Simulation summary

ωB97M-V/SMD//B3LYP-D4 with no outer waters predicts that [Nb(C6H4O2)(C6H5O2)(OH)2(H2O)]⁰(aq) (distorted octahedral, singlet, ligand bound by 3 phenolic O, protonated at phenolic O; ligand, in any protonation state: catecholate) has a Nb IAO atomic charge of 1.88 e, an IAO fragment charge of the C6H4O2 ligand of -0.97 e, an IAO fragment charge of the C6H5O2 ligand of -0.32 e, a mean q_IAO per OH ligand of -0.35 e, a sum of IAO atomic charges over the coordinated water molecule of 0.10 e and a maximum hydrogen IAO charge of 0.430 e.